Simulation summary

Calculations on orthorhombic Cu₂PbSeTe₂ [Cmc2₁, #36] with DFT (PBEsol) yield a density of electronic states g(E) within roughly 0.4 eV on either side of the Fermi level of 0.633 states/eV per atom. Calculations on tetragonal Sn₁₃C [I4̄m2, #119] with TASK yield a density of electronic states g(E) within roughly 0.4 eV on either side of the Fermi level of 0.156 states/eV per atom. With DFT (PBEsol), we obtain for trigonal Ca₃Au₂Zn₂Sb₄ [P3̄m1, #164] (biaxially strained by -2.4% in the (0001) plane) a density of electronic states g(E) within roughly 0.4 eV on either side of the Fermi level of 0.170 states/eV per atom, a strain energy per atom of 13.98 meV per atom and a mean in-plane stress σ_∥ (positive = tensile) of -3.720 GPa. Calculations on CaSn2Cu3O6 [P4mm] with DFT-LDA yield a density of electronic states g(E) within roughly 0.4 eV on either side of the Fermi level of 0.374 states/eV per atom. Calculations on orthorhombic CoAu₃In₃Sn [Pmm2, #25] (non-spin-polarized) with optPBE-vdW yield a density of electronic states g(E) within roughly 0.4 eV on either side of the Fermi level of 0.580 states/eV per atom. With r2SCAN meta-GGA, we obtain for monoclinic Mo₂Ru₇Co₃ [Pm, #6] (shear strain of +2.25% between the [100] and [010] directions) a density of electronic states g(E) within roughly 0.4 eV on either side of the Fermi level of 0.892 states/eV per atom, a spin polarization near E_F of -9.34 %, a largest on-site spin moment of 1.572 μ_B, a strain energy per atom of 3.082 meV per atom and a shearing stress of 3.285 GPa. Calculations on orthorhombic Fe₃B (triiron boride) [Pnma, #62] (biaxially strained by +2% in the (010) plane) with HISS yield a density of electronic states g(E) within roughly 0.4 eV on either side of the Fermi level of 0.230 states/eV per atom, a spin polarization near E_F of -13.02 % and a largest on-site spin moment of 3.026 μ_B. Calculations on tetragonal Pt₅NiP [P4/mmm, #123] with DFT (PBEsol) yield a density of electronic states g(E) within roughly 0.4 eV on either side of the Fermi level of 1.030 states/eV per atom, a largest on-site spin moment of 0.775 μ_B, a MCA energy (positive for easy-axis anisotropy) of -0.385 meV per atom, an E_MCA/V (easy axis positive) of -4.252 MJ/m³ and an orbital magnetic moment μ_L of the most magnetic species of 0.015 μ_B. With DFT-LDA, we obtain for trigonal ScGa₂Sb₃As₆ [P3m1, #156] a density of electronic states g(E) within roughly 0.4 eV on either side of the Fermi level of 0.346 states/eV per atom. Calculations on orthorhombic Li₃NpS₄ [Pmmm, #47] with HSE06 hybrid DFT yield a density of electronic states g(E) within roughly 0.4 eV on either side of the Fermi level of 0.243 states/eV per atom, a spin polarization near E_F of 91.77 % and a largest on-site spin moment of 2.574 μ_B. With r2SCAN meta-GGA, we obtain for trigonal ordered LaGaZn₀.₅Cd₀.₅ [P3̄m1, #164] a density of electronic states g(E) within roughly 0.4 eV on either side of the Fermi level of 0.652 states/eV per atom. With HSEsol, we obtain for tetragonal ordered Ni₅Al₀.₅Ga₀.₅As [I4/mmm, #139] a density of electronic states g(E) within roughly 0.4 eV on either side of the Fermi level of 0.141 states/eV per atom.